Calculated properties

formula, symmetry, case, functional, lowest Γ-point phonon frequency excluding acoustic modes (imaginary reported as negative) [cm^-1]
ordered HgSe₀.₂₅Te₀.₇₅, "P3m1, trigonal", cell parameters taken from Cd₄SeTe₃, SevenNet-l3i5 (machine-learned potential), 16.35
Ru-Al compound RuAl, "P-6m2, hexagonal", -, PET-OMat-S (machine-learned potential), 221.9
4H-SiC, "P6₃mc, hexagonal", "uniaxial [0001] strain of -2.4%, laterally clamped", Tersoff (force field), 211.9
spinel MnIn₂O₄, -, -, r²SCAN, 84.13
tin zirconium platinum sulfide (Sn₃ZrPtS₇), "I4mm, tetragonal", -, MACE-MPA-0 (machine-learned potential), -122.0
Si-XII, -, -1% [0001] uniaxial strain, GGA-PBE, 129.9
GeSi₂, "I-4m2, tetragonal", "(001) biaxial strain, ε = -1%", GGA-PBEsol, 91.57
hexagonal GeSb₄Te₇, -, -, r²SCAN+rVV10, 11.22